Computed values

Pca2_1 ZrO$_{2}$ (111) slab in vacuum (3 cation layers), P$_{s}$ along c, 1×2 surface mesh, O²⁻ added to and removed from the positive and negative faces respectively, 1 each per 92 Å² cell / HSE06 on r2SCAN+rVV10 geometries (remark: not checked against measurements; the k-mesh can miss a band edge) / electron affinity E$_{vac}$ − E$_{C}$ (bulk E$_{C}$, surface with positive bound polarization charge) 2.45 eV / bulk-referenced electron affinity (negative polarization face) 2.30 eV
Pca2_1 HfO$_{2}$ (011) slab in vacuum (12 cation layers), polar along c, added OH⁻/H⁺ ion pairs at 1 per 37 Å² cell, anion on the positive face and cation on the negative / one-shot HSE06 on r2SCAN+rVV10 orbitals and geometries (remark: not checked against measurements; sensitive to the arrangement of H; the k-mesh can miss a band edge) / electron affinity E$_{vac}$ − E$_{C}$ (bulk E$_{C}$, surface with positive bound polarization charge) 2.06 eV / bulk-referenced electron affinity (negative polarization face) 0.57 eV
freestanding (10$\bar{1}$0)-oriented film of wurtzite AlN (P63mc, 6 cation layers thick), 2×1 supercell, 2 HCl adsorbed on each surface per 31 Å² cell / one-shot HSE06 on r2SCAN+rVV10 orbitals and geometries (remark: not checked against measurements; sensitive to the arrangement of H; the k-mesh can miss a band edge) / bulk-referenced electron affinity (average of the two surfaces) 3.39 eV
free-standing Hf$_{0.5}$Zr$_{0.5}$O$_{2}$ slab (parent phase: antipolar orthorhombic Pbca, orientation: (100), cation layers: 6), orientation given in the axes of a 10.0 × 5.2 × 5.1 Å cell, Hf planes alternating with Zr planes, 4 H$_{2}$O per surface, in-plane cell area 27 Å² / r2SCAN+rVV10 (remark: not checked against measurements; some molecules are loosely bound and turn easily; sensitive to the arrangement of H; the k-mesh can miss a band edge) / bulk-referenced electron affinity (average of the two surfaces) 3.46 eV
Pbcn TiO$_{2}$ (001) slab model (α-PbO$_{2}$ prototype, 3 cation layers, no substrate), hkl relative to a 4.5 Å × 5.5 Å × 4.9 Å cell, unpassivated / HSE06 on r2SCAN+rVV10 geometries (remark: not checked against measurements; the k-mesh can miss a band edge) / bulk-referenced electron affinity (average of the two surfaces) 4.00 eV
a free-standing (0001) film of 8 cation layers cut from α (corundum, R-3c) Al2O3, indexed on a 4.8 × 4.8 × 13.0 Å cell, with 1 × (O replaced by NH) on each face per 20 Å² cell / one-shot HSE06 on r2SCAN+rVV10 orbitals and geometries (remark: not checked against measurements; sensitive to the arrangement of H; the k-mesh can miss a band edge) / bulk-referenced electron affinity (average of the two surfaces) -0.96 eV